First-principles data

Compound & Space group & Functional & Calculated widest gap near the Fermi level [eV] & Calculated gap between filled and empty levels [eV] & expt. \\
\hline
O2 Si1 & C2, #5 & DSH & 11.18 & 11.18 & O2 Si1 (amorphous, fused silica): band gap = 9.0 eV (298 K) \\